Computed values

NiGeF4 in C2/c was studied in DFT (PBEsol), where its ⟨dNN⟩ (Ni site, 6-fold coordination) equals 2.008 Å.